First-principles data

formula & space group & case & theory & result & measured \\
\hline
NbMnFeAl & F-43m & - & LDA & density of states N(E) averaged over approximately E$_F$ ± 0.2 eV 1.021 states/eV per atom; average Fermi velocity 2.021 10⁵ m/s; spin polarization near E$_F$ -59.13 %; highest spin moment of any atom 0.578 μ_B & - \\
Hf3VSe6Te2 & Pm & sheet, 2 layers & r2SCAN+D3(BJ) & z$_{max}$ − z$_{min}$ of the atomic positions 10.16 Å; average layer spacing d$_{avg}$ 6.432 Å & - \\
MgYIn & P$\bar{6}$2m & - & PBEsol & density of states N(E) averaged over approximately E$_F$ ± 0.4 eV 0.347 states/eV per atom & - \\
Ir$_2$NiGe$_4$ & - & (001)-oriented slab, about 11 Å thick (on the ordered crystal's own axes) & HSE06 & work function Φ 4.7 eV & - \\
ScTiCu$_4$Al$_2$ & Fddd & point defect $\mathrm{Lu_{Sc}}$, 1 in 4 & r2SCAN & unit cell dimension a 8.602 Å; b-axis length 8.607 Å; length of lattice vector c 12.18 Å; average distance from the impurity site to the 14 nearest atoms 2.867 Å; volumetric strain based on volume per atom 0.946 % & - \\
SmRuGe(100) surface & P4/nmm & 8.5 Å film & PBEsol & mean distance to the closest neighbouring atom 2.585 Å; distance between the top and bottom atomic planes of the slab 6.698 Å; shortest interatomic distance 2.439 Å & - \\
BaRh$_2$In(11$\bar{2}$0) surface & R$\bar{3}$m & 6.9 Å film & vdW-DF-C09 & work function Φ 2.9 eV & - \\
Be2C & Fm-3m & - & PBEsol & VRH Poisson's ratio 0.084; polycrystalline longitudinal elastic wave velocity v$_l$ 14.47 km s⁻¹; transverse sound velocity v$_t$ of the polycrystalline aggregate 9.754 km s⁻¹; θ$_D$^el 1684 K & Poisson's ratio 0.1 (ceramic, 298 K, hot pressed, 92% dense, 90-96% pure) \\